Calculated properties

the reaction Ti(CH3)Cl3(g) + 2 SiH3N(CH3)2(g) → TiSi2(s) + 2 CH3NCH2(g) + 2 H2(g) + CH4(g) + 3 HCl(g) was studied in RPBE//rev-vdW-DF2 (remark: this method missed its lab check, putting depositions too far uphill), where its electronic reaction energy equals 3.63 eV, its reaction free energy with each gas at 1 bar (200 °C) equals 0.46 eV, its reaction free energy with each gas at 1 bar (300 °C) equals -0.13 eV and its reaction free energy with each gas at 1 bar (400 °C) equals -0.72 eV.

Within r2SCAN+rVV10//rev-vdW-DF2, the reaction W((CH3)3CN)2(N(CH3)2)2(g) + 12 HCHO(g) → W(s) + 6 C2H2(g) + 12 CO(g) + 21 H2(g) + 2 N2(g) (remark: this method missed its lab check, putting depositions too far uphill) is found to have an electronic reaction energy of 27.36 eV, a reaction free energy with each gas at 1 bar (200 °C) of 4.88 eV, a reaction free energy with each gas at 1 bar (300 °C) of 1.16 eV and a reaction free energy with each gas at 1 bar (400 °C) of -2.61 eV.